DFT results

HSE06 gives an O vacancy with added F near the interface of amorphous SiO2 on amorphous InGaZnO4 (5.6 Å into the amorphous SiO2 from interface 1) (remark: one site in one model; includes a wider rearrangement of the stack; not checked against measurements) a binding energy (positive if bound) relative to interstitial F 3.8 Å into the amorphous SiO₂, Fermi level at the VBM of amorphous InGaZnO₄ of 1.90 eV.